When Ti2PtAl5 (space group No. 65) is calculated with DFT (r2SCAN), the formation energy from the elements is -0.69 eV per atom.
When CsHg2GaSe4 (space group No. 23) is calculated with DFT-PBEsol, the V/N is 31.4 Å3/atom.